First-principles data

HSE12s predicts that SrMg2Zn2Ge2 (strontium magnesium zinc germanide) (R-3m) has an average DOS within approximately ±0.4 eV of the Fermi level of 0.176 states/eV per atom.
PET-OMat-S (machine-learned potential) predicts that Mn7RuN8 (manganese ruthenium nitride) (Fmmm) (close pair) (remark: not the ground state) has a pair association energy (negative favors association) of 0.078 eV.
HSE06+D3(BJ) predicts that a neutral I-on-Cl antisite in ZrI2Cl (Amm2) (32-atom cell, from the pure elements) (remark: doubtful: it includes the strain energy of another functional's geometry) has an energy of formation of 0.6 eV.
r2SCAN meta-GGA gives a neutral N interstitial in ZrPS (C2/m) (30-atom cell) an average DOS within approximately ±0.4 eV of the Fermi level of 0.139 states/eV per atom.
MS1 predicts that a thin (0001)-oriented layer of Hf2Se (hafnium selenide) (about 12 Å thick, with Sn for the outermost Hf) has a calculated Eg of 0.0 eV.
Experiment gives undoped Pb3Mg3P2TeO14 (trigonal, P321) a band gap of 4.96 eV. r²SCAN+rVV10 predicts that As(P) in Pb3Mg3P2TeO14 (P321) (1 in 4) has a calculated largest gap near EF of 3.818 eV and a calculated electronic gap between occupied and empty levels of 3.818 eV.
DSH+SOC predicts that Cd5Zn3Se8 (cadmium zinc selenide) (P3m1) has a calculated largest gap near EF of 1.962 eV and a calculated electronic gap between occupied and empty levels of 1.962 eV.
PET-MAD-S 1.6 (machine-learned potential) predicts that Hf2GaC (hafnium gallium carbide) (R-3m) has a lowest zone-centre optic mode frequency (negative when imaginary) of 105.8 cm⁻¹.
DFT (PBEsol) gives the (10-11) surface of NiSnO3 (nickel tin oxide) (R-3) (8.6 Å film) a specific surface energy of 1.4 J/m^2.
r2SCAN meta-GGA predicts that the (010) surface of Li5ReN4 (lithium rhenium nitride) (Pmmn) (10.0 Å film) has an IP of 4.2 eV.
DFT-LDA predicts that the Bi2Te2Se(010) surface (P21/m) (10.8 Å film) (remark: doubtful: the cell's symmetry or starting geometry may have kept it from a lower structure) has an IP of 5.2 eV.
r2SCAN meta-GGA gives the (001) surface of CaCo4In6 (I-42m) (9.5 Å film) a work function Φ of 4.5 eV.
DFT (PBEsol) gives the (101) surface of BaMn2Bi2 (I4/mmm) (8.6 Å film) (remark: not the ground state) a specific surface energy of 0.6 J/m^2.
HISS+SOC gives the (110) surface of chalcopyrite GaAlAs2 (I-42d) (10.0 Å film) an IP of 5.8 eV.
DFT (PBEsol) gives Zr6CO2 (P-31m) a lowest zone-centre optic mode frequency (negative when imaginary) of 108.7 cm⁻¹.
DFT (PBEsol) gives a neutral Zr interstitial in Zr2TiGeO8 (I-4) (24-atom cell) a net μ_spin per cell of 0.000 μ_B.